Relaxed structures from a DFT study of these cases:
- C on N's site with added H near the interface of pseudomorphic Al0.25Ga0.75N on GaN(0001)
- C on N's site near the interface of pseudomorphic Al0.25Ga0.75N on GaN(0001)

They can include metastable forms and reference structures, such as a clean host or a free molecule. Learned potentials proposed many of the starting structures, and made any amorphous part.

A periodic cell (Al20CGa140HN159, charge +2), relaxed in r2SCAN:
321
Lattice="12.7344 0 0 0 11.0283 0 0 0 25.7721" pbc="T T T"
N 3.18 1.839 0.665
N 6.362 1.841 0.712
N 9.544 1.837 0.662
N 12.729 1.84 0.71
N 1.586 4.596 0.711
N 4.772 4.596 0.711
N 7.949 4.596 0.709
N 11.138 4.596 0.71
N 3.18 7.356 0.711
N 6.363 7.354 0.667
N 9.544 7.357 0.709
N 12.732 7.355 0.664
N 1.59 10.108 0.71
N 4.769 10.11 0.713
N 7.955 10.11 0.711
N 11.136 10.107 0.709
Ga 1.596 0.922 1.327
Ga 4.767 0.923 1.335
Ga 7.959 0.923 1.332
Ga 11.131 0.92 1.325
Ga 3.182 3.67 1.328
Ga 6.363 3.677 1.344
Ga 9.542 3.668 1.322
Ga 12.731 3.676 1.337
Ga 1.585 6.439 1.328
Ga 4.778 6.438 1.333
Ga 7.95 6.437 1.332
Ga 11.144 6.442 1.323
Ga 3.182 9.191 1.345
Ga 6.364 9.186 1.333
Ga 9.547 9.192 1.343
Ga 12.732 9.186 1.331
N 1.588 0.922 3.286
N 4.763 0.925 3.294
N 7.949 0.923 3.291
N 11.126 0.919 3.282
N 3.176 3.677 3.287
N 6.355 3.68 3.298
N 9.531 3.673 3.279
N 12.721 3.681 3.295
N 1.583 6.443 3.287
N 4.769 6.438 3.292
N 7.948 6.438 3.29
N 11.135 6.448 3.281
N 3.176 9.194 3.3
N 6.358 9.192 3.292
N 9.54 9.195 3.297
N 12.726 9.193 3.29
Ga 3.172 1.842 3.934
Ga 6.356 1.84 3.929
Ga 9.539 1.838 3.927
Ga 12.722 1.828 3.904
Ga 1.588 4.602 3.909
Ga 4.764 4.599 3.928
Ga 7.946 4.598 3.925
Ga 11.115 4.606 3.888
Ga 3.177 7.355 3.929
Ga 6.358 7.356 3.932
Ga 9.538 7.356 3.925
Ga 12.726 7.356 3.928
Ga 1.583 10.112 3.927
Ga 4.768 10.114 3.93
Ga 7.948 10.113 3.928
Ga 11.133 10.11 3.926
N 11.087 4.625 5.839
N 6.355 1.844 5.885
N 9.541 1.841 5.883
N 12.714 1.838 5.856
N 3.166 1.85 5.894
N 1.575 4.608 5.865
N 4.763 4.603 5.885
N 7.942 4.601 5.881
N 3.177 7.359 5.885
N 6.36 7.36 5.886
N 9.539 7.36 5.88
N 12.728 7.356 5.885
N 1.582 10.115 5.885
N 4.768 10.119 5.886
N 7.95 10.116 5.884
N 11.134 10.111 5.882
Ga 12.667 3.703 6.404
Ga 1.574 0.923 6.523
Ga 4.765 0.928 6.527
Ga 7.948 0.923 6.523
Ga 11.134 0.918 6.521
Ga 3.174 3.693 6.528
Ga 6.356 3.681 6.524
Ga 9.529 3.678 6.516
Ga 1.588 6.439 6.527
Ga 4.771 6.441 6.527
Ga 7.952 6.437 6.522
Ga 11.131 6.448 6.515
Ga 3.18 9.198 6.524
Ga 6.361 9.197 6.525
Ga 9.541 9.195 6.523
Ga 12.728 9.195 6.524
H 0.967 3.168 8.012
N 1.577 0.914 8.487
N 4.765 0.933 8.48
N 7.948 0.921 8.476
N 11.111 0.882 8.478
C 0.081 3.634 8.46
N 3.191 3.701 8.491
N 6.375 3.681 8.479
N 9.56 3.675 8.47
N 4.78 6.442 8.48
N 7.958 6.431 8.475
N 11.147 6.429 8.47
N 1.612 6.479 8.481
N 3.189 9.207 8.478
N 6.362 9.197 8.478
N 9.538 9.177 8.477
N 12.729 9.193 8.478
Ga 3.173 1.85 9.127
Ga 6.36 1.843 9.121
Ga 9.539 1.833 9.117
Ga 4.788 4.603 9.123
Ga 7.966 4.596 9.118
Ga 11.158 4.588 9.097
Ga 9.547 7.34 9.12
Ga 0.001 7.357 9.12
Ga 3.202 7.376 9.127
Ga 6.371 7.358 9.119
Ga 1.59 10.103 9.123
Ga 4.777 10.124 9.122
Ga 7.952 10.11 9.121
Ga 11.125 10.083 9.125
Ga 12.678 1.758 9.181
Ga 1.636 4.683 9.197
N 3.181 1.846 11.075
N 6.367 1.841 11.073
N 9.551 1.838 11.067
N 12.728 1.816 11.115
N 1.616 4.619 11.127
N 4.783 4.603 11.077
N 7.97 4.598 11.07
N 11.157 4.591 11.053
N 9.556 7.346 11.07
N 0.004 7.356 11.069
N 3.191 7.36 11.078
N 6.372 7.357 11.068
N 1.591 10.112 11.076
N 4.78 10.119 11.074
N 7.958 10.113 11.073
N 11.141 10.107 11.076
Ga 1.603 0.915 11.733
Ga 4.777 0.926 11.721
Ga 7.959 0.922 11.718
Ga 11.127 0.91 11.738
Ga 0.013 3.676 11.71
Ga 3.203 3.679 11.737
Ga 6.377 3.68 11.708
Ga 9.561 3.676 11.711
Ga 4.785 6.44 11.722
Ga 7.961 6.435 11.717
Ga 11.151 6.431 11.713
Ga 1.6 6.458 11.744
Ga 0 9.191 11.722
Ga 3.191 9.198 11.712
Ga 6.369 9.193 11.719
Ga 9.548 9.186 11.709
N 1.625 0.939 13.684
N 4.745 0.941 13.675
N 7.989 0.94 13.673
N 11.107 0.937 13.686
N 3.19 3.643 13.687
N 9.555 3.644 13.668
N 0.003 3.679 13.653
N 6.37 3.68 13.651
N 1.564 6.462 13.69
N 4.808 6.456 13.676
N 7.929 6.453 13.672
N 11.176 6.451 13.669
N -0.001 9.158 13.676
N 3.185 9.196 13.654
N 6.367 9.158 13.673
N 9.55 9.191 13.651
Ga -0.001 1.84 14.298
Al 3.187 1.84 14.29
Ga 6.368 1.842 14.295
Al 9.548 1.842 14.284
Ga 1.595 4.599 14.298
Ga 4.781 4.6 14.3
Ga 7.963 4.598 14.293
Ga 11.145 4.596 14.296
Ga 3.189 7.359 14.303
Al 6.369 7.356 14.282
Ga 9.552 7.352 14.293
Al 12.733 7.356 14.287
Ga 1.592 10.109 14.301
Ga 4.777 10.114 14.297
Ga 7.959 10.112 14.295
Ga 11.14 10.107 14.3
N 3.184 1.84 16.179
N 9.55 1.842 16.175
N 0 1.876 16.25
N 6.367 1.877 16.248
N 7.93 4.58 16.246
N 11.174 4.58 16.248
N 6.369 7.355 16.173
N 9.552 7.39 16.246
N 12.733 7.355 16.177
N 4.745 10.095 16.249
N 7.99 10.095 16.247
N 1.562 4.581 16.25
N 4.808 4.581 16.252
N 3.186 7.392 16.253
N 1.622 10.094 16.252
N 11.111 10.094 16.251
Al 6.369 3.678 16.85
Al 9.55 9.191 16.85
Ga 1.598 0.925 16.856
Ga 4.771 0.925 16.856
Ga 7.965 0.925 16.854
Ga 11.136 0.925 16.854
Al 0.001 3.679 16.85
Ga 3.185 3.672 16.855
Ga 9.551 3.672 16.855
Ga 1.586 6.44 16.855
Ga 4.784 6.44 16.856
Ga 7.954 6.439 16.853
Ga 11.148 6.439 16.855
Ga 0 9.185 16.857
Al 3.185 9.193 16.852
Ga 6.368 9.185 16.854
N -0.001 3.678 18.741
N 6.367 3.678 18.741
N 3.183 9.193 18.743
N 9.55 9.191 18.741
N 1.623 0.94 18.811
N 4.742 0.94 18.811
N 7.991 0.939 18.809
N 11.109 0.939 18.81
N 3.183 3.64 18.811
N 9.55 3.64 18.81
N 1.559 6.454 18.81
N 4.808 6.454 18.811
N 7.926 6.453 18.809
N 11.174 6.454 18.81
N -0.001 9.154 18.812
N 6.366 9.154 18.809
Ga -0.001 1.846 19.413
Al 3.183 1.839 19.412
Ga 6.367 1.846 19.413
Al 9.55 1.839 19.411
Ga 1.586 4.593 19.412
Ga 4.781 4.593 19.412
Ga 7.953 4.593 19.412
Ga 11.148 4.593 19.413
Al -0.001 7.352 19.412
Ga 3.183 7.36 19.413
Al 6.367 7.353 19.411
Ga 9.55 7.359 19.413
Ga 1.597 10.107 19.413
Ga 4.77 10.107 19.413
Ga 7.964 10.107 19.412
Ga 11.136 10.107 19.412
N 3.183 1.839 21.302
N 9.55 1.839 21.302
N -0.001 7.353 21.302
N 6.366 7.353 21.302
N -0.001 1.876 21.372
N 6.366 1.876 21.371
N 1.558 4.577 21.372
N 4.807 4.577 21.371
N 7.925 4.577 21.371
N 11.174 4.577 21.372
N 3.183 7.39 21.372
N 9.55 7.39 21.371
N 1.624 10.091 21.372
N 4.742 10.091 21.372
N 7.99 10.091 21.371
N 11.108 10.091 21.371
Ga 1.597 0.923 21.97
Ga 4.769 0.923 21.971
Ga 7.964 0.923 21.97
Ga 11.136 0.923 21.97
Al -0.001 3.676 21.971
Ga 3.183 3.669 21.97
Al 6.366 3.676 21.971
Ga 9.55 3.669 21.969
Ga 1.586 6.437 21.97
Ga 4.781 6.437 21.97
Ga 7.952 6.437 21.97
Ga 11.148 6.437 21.97
Ga -0.001 9.184 21.969
Al 3.184 9.19 21.971
Ga 6.366 9.183 21.971
Al 9.55 9.19 21.971
N 1.623 0.939 23.93
N 4.738 0.939 23.93
N 7.989 0.939 23.929
N 11.105 0.939 23.929
N 3.181 3.636 23.93
N 9.547 3.636 23.93
N 6.363 3.676 23.867
N 12.731 3.676 23.868
N 1.555 6.453 23.93
N 4.807 6.454 23.93
N 7.921 6.454 23.93
N 11.173 6.454 23.93
N 3.181 9.191 23.868
N 6.364 9.151 23.931
N 9.547 9.191 23.866
N 12.732 9.151 23.929
Al 3.181 1.837 24.534
Ga 6.364 1.841 24.527
Al 9.546 1.836 24.532
Ga 12.731 1.84 24.524
Ga 1.586 4.593 24.524
Ga 4.776 4.593 24.525
Ga 7.951 4.593 24.524
Ga 11.142 4.592 24.523
Ga 3.182 7.356 24.526
Al 6.364 7.352 24.536
Ga 9.546 7.356 24.524
Al 12.732 7.352 24.533
Ga 1.593 10.106 24.525
Ga 4.769 10.107 24.527
Ga 7.959 10.107 24.526
Ga 11.136 10.106 24.524

A periodic cell (Al20CGa140HN159, charge +3, net moment 1 μB), relaxed in r2SCAN:
321
Lattice="12.7344 0 0 0 11.0283 0 0 0 25.7721" pbc="T T T"
N 3.184 1.838 0.663
N 6.367 1.839 0.707
N 9.547 1.834 0.659
N 12.732 1.839 0.714
N 1.592 4.596 0.714
N 4.779 4.596 0.706
N 7.956 4.595 0.705
N 11.144 4.592 0.713
N 0.001 7.353 0.664
N 3.187 7.358 0.708
N 6.369 7.353 0.663
N 9.552 7.352 0.707
N 1.593 10.109 0.708
N 4.775 10.111 0.708
N 7.96 10.107 0.708
N 11.14 10.103 0.708
Ga 1.6 0.921 1.326
Ga 4.772 0.923 1.329
Ga 7.962 0.919 1.329
Ga 11.131 0.916 1.32
Ga 0.003 3.676 1.337
Ga 3.191 3.67 1.324
Ga 6.369 3.674 1.335
Ga 9.547 3.665 1.319
Ga 1.592 6.443 1.324
Ga 4.785 6.438 1.326
Ga 7.955 6.436 1.326
Ga 11.15 6.437 1.326
Ga 0.002 9.184 1.329
Ga 3.187 9.194 1.339
Ga 6.368 9.184 1.329
Ga 9.55 9.186 1.339
N 1.593 0.922 3.288
N 4.77 0.927 3.288
N 7.954 0.916 3.289
N 11.126 0.91 3.279
N 0.001 3.675 3.308
N 3.189 3.678 3.285
N 6.367 3.674 3.287
N 9.54 3.665 3.278
N 1.598 6.444 3.285
N 4.782 6.44 3.285
N 7.958 6.434 3.286
N 11.147 6.433 3.288
N 0.002 9.187 3.29
N 3.184 9.202 3.292
N 6.365 9.191 3.287
N 9.545 9.182 3.293
Ga 3.18 1.843 3.925
Ga 6.363 1.839 3.923
Ga 9.54 1.831 3.923
Ga 12.721 1.82 3.89
Ga 1.598 4.603 3.88
Ga 4.783 4.603 3.915
Ga 7.952 4.596 3.911
Ga 11.124 4.591 3.891
Ga 9.549 7.345 3.924
Ga 0.003 7.35 3.925
Ga 3.195 7.366 3.916
Ga 6.37 7.357 3.926
Ga 1.59 10.112 3.926
Ga 4.778 10.118 3.922
Ga 7.955 10.107 3.924
Ga 11.136 10.097 3.913
N 12.688 1.754 5.841
N 11.065 4.59 5.844
N 1.823 4.738 5.83
N 6.366 1.844 5.882
N 9.54 1.829 5.888
N 3.176 1.85 5.887
N 4.824 4.617 5.872
N 7.939 4.606 5.869
N 0.01 7.342 5.886
N 9.56 7.331 5.883
N 3.233 7.41 5.872
N 6.382 7.364 5.882
N 1.59 10.118 5.887
N 4.789 10.132 5.879
N 7.962 10.104 5.882
N 11.129 10.062 5.872
Ga 11.088 0.83 6.525
Ga 1.586 0.926 6.528
Ga 4.778 0.927 6.524
Ga 7.943 0.907 6.524
Ga 3.297 3.67 6.535
Ga 6.377 3.677 6.525
Ga 9.465 3.669 6.523
H 1.125 4.366 6.468
Ga 7.96 6.435 6.523
Ga 11.152 6.421 6.528
Ga 4.797 6.451 6.522
Ga 1.655 6.554 6.535
Ga 0.001 9.187 6.523
Ga 3.204 9.231 6.524
Ga 6.368 9.197 6.523
Ga 9.537 9.161 6.523
Ga 12.294 3.409 6.627
N 1.578 0.929 8.48
N 4.766 0.928 8.477
N 7.946 0.912 8.477
N 11.117 0.884 8.478
C 0.008 3.673 8.46
N 3.211 3.685 8.475
N 6.365 3.676 8.48
N 9.524 3.668 8.478
N 4.782 6.444 8.476
N 7.957 6.427 8.478
N 11.146 6.418 8.48
N 1.618 6.467 8.475
N 3.187 9.212 8.479
N 6.363 9.194 8.477
N 9.542 9.171 8.479
N 12.73 9.186 8.477
Ga 3.176 1.849 9.125
Ga 6.359 1.838 9.126
Ga 9.532 1.824 9.126
Ga 1.603 4.614 9.11
Ga 4.784 4.611 9.133
Ga 7.939 4.599 9.137
Ga 0.007 7.346 9.125
Ga 9.538 7.342 9.131
Ga 3.201 7.372 9.132
Ga 6.369 7.36 9.123
Ga 1.583 10.104 9.127
Ga 4.778 10.123 9.127
Ga 7.951 10.105 9.125
Ga 11.13 10.081 9.134
Ga 12.697 1.796 9.168
Ga 11.092 4.592 9.172
N 3.179 1.841 11.07
N 6.364 1.837 11.075
N 9.546 1.834 11.072
N 12.724 1.819 11.101
N 1.602 4.605 11.073
N 4.776 4.602 11.079
N 7.959 4.595 11.081
N 11.125 4.596 11.101
N 9.551 7.345 11.076
N 0.001 7.35 11.07
N 3.189 7.357 11.078
N 6.371 7.354 11.07
N 1.588 10.111 11.074
N 4.779 10.115 11.076
N 7.956 10.108 11.075
N 11.141 10.103 11.08
Ga 1.599 0.917 11.73
Ga 4.772 0.923 11.723
Ga 7.954 0.916 11.723
Ga 11.127 0.91 11.737
Ga 0.009 3.678 11.707
Ga 3.185 3.679 11.722
Ga 6.364 3.674 11.716
Ga 9.539 3.663 11.738
Ga 1.597 6.436 11.723
Ga 4.781 6.438 11.726
Ga 7.956 6.433 11.727
Ga 11.147 6.441 11.733
Ga 0.001 9.187 11.725
Ga 3.187 9.195 11.713
Ga 6.366 9.189 11.723
Ga 9.546 9.186 11.715
N 0.001 3.676 13.649
N 1.622 0.936 13.68
N 4.743 0.938 13.676
N 7.987 0.935 13.676
N 11.107 0.934 13.685
N 3.184 3.641 13.676
N 9.547 3.637 13.685
N 6.366 3.676 13.656
N 7.928 6.45 13.678
N 1.562 6.453 13.676
N 4.806 6.452 13.677
N 11.173 6.452 13.681
N -0.001 9.154 13.677
N 3.183 9.192 13.653
N 6.366 9.155 13.676
N 9.549 9.188 13.655
Al 3.183 1.839 14.285
Ga 6.364 1.837 14.299
Al 9.546 1.834 14.291
Ga 12.732 1.838 14.297
Ga 1.592 4.596 14.296
Ga 4.774 4.596 14.298
Ga 7.955 4.595 14.302
Ga 11.142 4.593 14.297
Al 0.001 7.352 14.287
Ga 3.183 7.354 14.297
Al 6.366 7.353 14.285
Ga 9.549 7.351 14.301
Ga 1.591 10.108 14.3
Ga 4.774 10.11 14.297
Ga 7.956 10.108 14.298
Ga 11.14 10.105 14.301
N 3.183 1.838 16.177
N 9.549 1.836 16.18
N -0.001 1.873 16.249
N 1.561 4.577 16.249
N 11.173 4.576 16.249
N 0 7.352 16.177
N 3.184 7.388 16.25
N 6.367 7.352 16.176
N 4.744 10.091 16.25
N 6.367 1.872 16.25
N 4.806 4.577 16.25
N 7.928 4.577 16.252
N 9.551 7.386 16.252
N 1.622 10.091 16.251
N 7.989 10.091 16.25
N 11.112 10.09 16.252
Al 0 3.675 16.85
Ga 1.597 0.922 16.854
Ga 4.769 0.922 16.855
Ga 7.963 0.921 16.856
Ga 11.136 0.921 16.855
Ga 3.183 3.669 16.854
Al 6.366 3.675 16.851
Ga 9.551 3.668 16.855
Ga 1.586 6.436 16.855
Ga 4.781 6.436 16.854
Ga 7.952 6.436 16.856
Ga 11.149 6.435 16.855
Ga 0 9.182 16.856
Al 3.184 9.19 16.85
Ga 6.366 9.182 16.854
Al 9.55 9.189 16.851
N -0.001 3.675 18.742
N 6.366 3.675 18.742
N 3.182 9.19 18.742
N 9.55 9.189 18.743
N 1.623 0.938 18.81
N 4.742 0.937 18.81
N 7.99 0.937 18.811
N 11.11 0.937 18.811
N 3.182 3.638 18.81
N 9.55 3.638 18.811
N 1.559 6.451 18.81
N 4.807 6.452 18.81
N 7.926 6.451 18.811
N 11.175 6.451 18.811
N -0.001 9.152 18.811
N 6.366 9.152 18.81
Ga -0.001 1.844 19.412
Al 3.182 1.837 19.41
Ga 6.365 1.843 19.411
Al 9.55 1.837 19.41
Ga 1.585 4.591 19.412
Ga 4.779 4.591 19.411
Ga 7.952 4.591 19.411
Ga 11.147 4.591 19.412
Al -0.001 7.351 19.41
Ga 3.182 7.358 19.411
Al 6.366 7.351 19.41
Ga 9.55 7.357 19.412
Ga 1.596 10.106 19.411
Ga 4.769 10.105 19.411
Ga 7.963 10.105 19.411
Ga 11.136 10.105 19.412
N 3.183 1.838 21.302
N 9.551 1.837 21.302
N 0.001 7.351 21.302
N 6.367 7.351 21.301
N 0 1.875 21.372
N 6.367 1.874 21.37
N 1.559 4.576 21.371
N 4.808 4.576 21.37
N 7.927 4.575 21.37
N 11.176 4.575 21.371
N 3.184 7.389 21.371
N 9.552 7.388 21.371
N 1.624 10.09 21.371
N 4.743 10.09 21.37
N 7.991 10.089 21.37
N 11.11 10.089 21.371
Ga 1.598 0.922 21.969
Ga 4.769 0.921 21.968
Ga 7.965 0.921 21.967
Ga 11.137 0.921 21.969
Al 0.001 3.675 21.971
Ga 3.184 3.668 21.968
Al 6.367 3.675 21.968
Ga 9.552 3.668 21.968
Ga 1.587 6.436 21.969
Ga 4.782 6.436 21.968
Ga 7.953 6.436 21.967
Ga 11.149 6.435 21.969
Ga 0.001 9.182 21.968
Al 3.184 9.189 21.969
Ga 6.367 9.182 21.968
Al 9.551 9.189 21.969
N 1.624 0.939 23.93
N 4.739 0.939 23.927
N 7.99 0.937 23.926
N 11.107 0.937 23.93
N 3.182 3.637 23.929
N 9.55 3.636 23.929
N -0.001 3.676 23.869
N 6.366 3.675 23.865
N 1.557 6.452 23.93
N 4.809 6.453 23.928
N 7.924 6.453 23.927
N 11.176 6.452 23.93
N -0.001 9.15 23.928
N 3.183 9.191 23.866
N 6.365 9.151 23.928
N 9.549 9.189 23.866
Al 3.182 1.837 24.532
Ga 6.365 1.84 24.522
Al 9.547 1.836 24.529
Ga 12.732 1.841 24.525
Ga 1.587 4.593 24.525
Ga 4.777 4.593 24.521
Ga 7.953 4.593 24.52
Ga 11.144 4.592 24.524
Ga 3.183 7.357 24.522
Al 6.366 7.352 24.532
Ga 9.549 7.355 24.522
Al 12.733 7.352 24.532
Ga 1.593 10.106 24.522
Ga 4.771 10.108 24.523
Ga 7.96 10.106 24.523
Ga 11.137 10.105 24.522

A periodic cell (Al20CGa140HN159, charge +3, net moment 1 μB), relaxed in r2SCAN:
321
Lattice="12.7344 0 0 0 11.0283 0 0 0 25.7721" pbc="T T T"
N 3.18 1.84 0.665
N 6.361 1.842 0.712
N 9.544 1.838 0.662
N 12.729 1.84 0.71
N 1.586 4.596 0.711
N 4.772 4.597 0.711
N 7.949 4.597 0.709
N 11.137 4.597 0.71
N 3.18 7.357 0.711
N 6.362 7.354 0.667
N 9.544 7.357 0.709
N 12.731 7.355 0.664
N 1.59 10.109 0.71
N 4.769 10.111 0.713
N 7.955 10.11 0.711
N 11.136 10.108 0.709
Ga 1.596 0.922 1.327
Ga 4.766 0.924 1.334
Ga 7.959 0.923 1.332
Ga 11.131 0.921 1.324
Ga 3.182 3.67 1.328
Ga 6.362 3.677 1.343
Ga 9.542 3.669 1.321
Ga 12.73 3.677 1.336
Ga 1.584 6.439 1.327
Ga 4.777 6.438 1.333
Ga 7.949 6.438 1.331
Ga 11.143 6.442 1.322
Ga 3.181 9.192 1.344
Ga 6.363 9.186 1.333
Ga 9.546 9.192 1.342
Ga 12.731 9.187 1.331
N 1.59 0.92 3.286
N 4.764 0.923 3.294
N 7.951 0.922 3.291
N 11.128 0.918 3.282
N 3.178 3.675 3.288
N 6.357 3.678 3.298
N 9.534 3.672 3.279
N 12.724 3.679 3.294
N 1.584 6.441 3.287
N 4.771 6.436 3.292
N 7.95 6.436 3.29
N 11.136 6.446 3.28
N 3.178 9.193 3.299
N 6.36 9.19 3.292
N 9.542 9.193 3.296
N 12.728 9.191 3.29
Ga 3.174 1.841 3.935
Ga 6.357 1.839 3.929
Ga 9.54 1.838 3.927
Ga 12.723 1.827 3.905
Ga 1.589 4.601 3.909
Ga 4.766 4.598 3.929
Ga 7.947 4.597 3.925
Ga 11.117 4.604 3.888
Ga 3.178 7.354 3.929
Ga 6.359 7.355 3.932
Ga 9.54 7.355 3.925
Ga 12.727 7.355 3.928
Ga 1.584 10.111 3.928
Ga 4.769 10.113 3.93
Ga 7.949 10.112 3.928
Ga 11.134 10.109 3.926
N 11.092 4.621 5.84
N 3.17 1.847 5.894
N 6.359 1.841 5.885
N 9.544 1.839 5.883
N 12.718 1.835 5.856
N 1.58 4.605 5.865
N 4.767 4.6 5.885
N 7.946 4.598 5.881
N 3.18 7.356 5.885
N 6.363 7.357 5.886
N 9.543 7.357 5.88
N 12.731 7.353 5.885
N 1.586 10.112 5.884
N 4.771 10.116 5.886
N 7.954 10.113 5.884
N 11.137 10.107 5.882
Ga 12.672 3.7 6.407
Ga 1.578 0.919 6.523
Ga 4.768 0.925 6.527
Ga 7.951 0.92 6.524
Ga 11.137 0.915 6.521
Ga 3.178 3.69 6.529
Ga 6.36 3.678 6.525
Ga 9.533 3.676 6.516
Ga 1.591 6.436 6.526
Ga 4.775 6.438 6.527
Ga 7.955 6.434 6.522
Ga 11.135 6.443 6.516
Ga 3.183 9.195 6.524
Ga 6.364 9.194 6.525
Ga 9.544 9.191 6.523
Ga 12.731 9.192 6.524
H 0.971 3.148 8.034
N 1.579 0.911 8.487
N 4.767 0.93 8.48
N 7.951 0.918 8.476
N 11.113 0.879 8.477
C 0.084 3.633 8.457
N 3.194 3.698 8.491
N 6.378 3.678 8.479
N 9.563 3.672 8.47
N 4.783 6.439 8.48
N 7.961 6.429 8.475
N 11.151 6.425 8.47
N 1.616 6.478 8.481
N 3.192 9.205 8.478
N 6.365 9.194 8.478
N 9.541 9.174 8.477
N 12.732 9.19 8.478
Ga 3.175 1.847 9.127
Ga 6.363 1.84 9.121
Ga 9.541 1.831 9.117
Ga 4.791 4.6 9.124
Ga 7.969 4.593 9.119
Ga 11.16 4.584 9.101
Ga 9.55 7.337 9.12
Ga 0.003 7.355 9.12
Ga 3.205 7.374 9.127
Ga 6.373 7.355 9.119
Ga 1.593 10.1 9.123
Ga 4.779 10.122 9.122
Ga 7.955 10.107 9.121
Ga 11.127 10.08 9.125
Ga 12.678 1.751 9.182
Ga 1.639 4.683 9.195
N 3.183 1.845 11.076
N 6.369 1.839 11.073
N 9.553 1.837 11.067
N 12.73 1.816 11.114
N 1.617 4.617 11.126
N 4.785 4.601 11.077
N 7.972 4.596 11.07
N 11.159 4.589 11.056
N 9.557 7.345 11.07
N 0.007 7.354 11.069
N 3.194 7.359 11.078
N 6.374 7.356 11.068
N 1.593 10.11 11.076
N 4.782 10.118 11.074
N 7.96 10.112 11.073
N 11.143 10.106 11.076
Ga 1.606 0.914 11.733
Ga 4.779 0.925 11.721
Ga 7.96 0.92 11.718
Ga 11.128 0.909 11.739
Ga 0.015 3.675 11.71
Ga 3.205 3.678 11.737
Ga 6.379 3.678 11.709
Ga 9.562 3.674 11.713
Ga 4.787 6.438 11.723
Ga 7.963 6.433 11.718
Ga 11.153 6.429 11.714
Ga 1.602 6.457 11.744
Ga 0.002 9.19 11.722
Ga 3.193 9.197 11.713
Ga 6.371 9.191 11.719
Ga 9.55 9.184 11.709
N 1.625 0.939 13.683
N 4.746 0.941 13.676
N 7.989 0.94 13.673
N 11.108 0.937 13.686
N 3.19 3.644 13.686
N 9.556 3.644 13.669
N 0.003 3.679 13.653
N 6.371 3.68 13.652
N 1.564 6.462 13.69
N 4.808 6.456 13.677
N 7.93 6.453 13.672
N 11.176 6.451 13.67
N 0 9.159 13.676
N 3.185 9.196 13.655
N 6.367 9.159 13.674
N 9.55 9.191 13.651
Ga -0.001 1.84 14.298
Al 3.187 1.84 14.289
Ga 6.368 1.842 14.296
Al 9.547 1.842 14.284
Ga 1.595 4.599 14.298
Ga 4.781 4.6 14.3
Ga 7.963 4.598 14.293
Ga 11.145 4.597 14.296
Ga 3.189 7.359 14.303
Al 6.369 7.356 14.282
Ga 9.552 7.352 14.293
Al 12.733 7.356 14.287
Ga 1.592 10.109 14.3
Ga 4.777 10.114 14.297
Ga 7.959 10.112 14.295
Ga 11.14 10.107 14.3
N 3.183 1.841 16.18
N 9.549 1.843 16.176
N 6.367 1.878 16.248
N 7.929 4.581 16.247
N 11.173 4.582 16.248
N 6.368 7.356 16.174
N 9.551 7.391 16.247
N 12.732 7.357 16.178
N 4.744 10.096 16.25
N 7.989 10.096 16.248
N -0.001 1.877 16.25
N 1.561 4.582 16.251
N 4.807 4.583 16.252
N 3.185 7.393 16.253
N 1.621 10.095 16.252
N 11.11 10.095 16.251
Al -0.001 3.68 16.85
Al 6.368 3.68 16.849
Al 9.548 9.193 16.849
Ga 1.597 0.926 16.856
Ga 4.77 0.926 16.855
Ga 7.963 0.926 16.854
Ga 11.134 0.927 16.854
Ga 3.184 3.674 16.855
Ga 9.55 3.674 16.854
Ga 1.585 6.441 16.854
Ga 4.783 6.441 16.856
Ga 7.952 6.44 16.852
Ga 11.147 6.44 16.855
Al 3.184 9.195 16.852
Ga 6.367 9.187 16.853
Ga 12.733 9.187 16.856
N 6.365 3.68 18.742
N 12.731 3.68 18.742
N 3.18 9.195 18.744
N 9.547 9.193 18.741
N 1.621 0.942 18.811
N 4.74 0.942 18.811
N 7.988 0.941 18.81
N 11.107 0.942 18.81
N 3.181 3.642 18.811
N 9.548 3.642 18.81
N 1.556 6.456 18.811
N 4.805 6.456 18.811
N 7.923 6.456 18.809
N 11.172 6.456 18.811
N 6.364 9.156 18.81
N 12.731 9.157 18.812
Al 3.18 1.841 19.411
Ga 6.364 1.848 19.412
Al 9.547 1.841 19.41
Ga 12.731 1.848 19.412
Ga 1.583 4.596 19.411
Ga 4.778 4.596 19.411
Ga 7.95 4.596 19.411
Ga 11.145 4.595 19.412
Ga 3.18 7.362 19.412
Al 6.364 7.356 19.41
Ga 9.547 7.361 19.412
Al 12.731 7.355 19.411
Ga 1.594 10.11 19.413
Ga 4.767 10.11 19.412
Ga 7.961 10.109 19.411
Ga 11.133 10.109 19.411
N 3.18 1.841 21.303
N 9.547 1.841 21.303
N 6.364 7.356 21.303
N 12.731 7.355 21.303
N 6.364 1.879 21.371
N 12.731 1.879 21.372
N 1.556 4.58 21.372
N 4.804 4.58 21.372
N 7.923 4.58 21.371
N 11.171 4.58 21.372
N 3.18 7.393 21.372
N 9.547 7.393 21.371
N 1.621 10.094 21.372
N 4.739 10.094 21.372
N 7.987 10.094 21.371
N 11.106 10.094 21.371
Ga 1.594 0.925 21.969
Ga 4.766 0.925 21.969
Ga 7.96 0.925 21.968
Ga 11.133 0.925 21.968
Ga 3.18 3.672 21.968
Al 6.363 3.679 21.97
Ga 9.547 3.672 21.968
Al 12.731 3.679 21.97
Ga 1.583 6.439 21.969
Ga 4.778 6.439 21.969
Ga 7.949 6.44 21.969
Ga 11.144 6.439 21.968
Al 3.18 9.193 21.97
Ga 6.364 9.186 21.969
Al 9.546 9.193 21.969
Ga 12.731 9.187 21.968
N 1.62 0.941 23.93
N 4.736 0.941 23.93
N 7.986 0.941 23.929
N 11.103 0.941 23.929
N 3.178 3.639 23.93
N 9.544 3.639 23.93
N 6.361 3.678 23.867
N 12.729 3.679 23.868
N 1.553 6.455 23.93
N 4.804 6.456 23.93
N 7.918 6.456 23.929
N 11.17 6.456 23.93
N 3.179 9.193 23.868
N 6.361 9.153 23.93
N 9.544 9.193 23.867
N 12.729 9.153 23.929
Al 3.178 1.84 24.533
Ga 6.36 1.844 24.525
Al 9.543 1.839 24.531
Ga 12.728 1.843 24.523
Ga 1.583 4.595 24.523
Ga 4.772 4.596 24.524
Ga 7.948 4.596 24.523
Ga 11.139 4.595 24.522
Ga 3.178 7.359 24.525
Al 6.36 7.355 24.535
Ga 9.543 7.359 24.523
Al 12.729 7.355 24.532
Ga 1.589 10.109 24.524
Ga 4.766 10.11 24.526
Ga 7.955 10.11 24.525
Ga 11.133 10.109 24.523
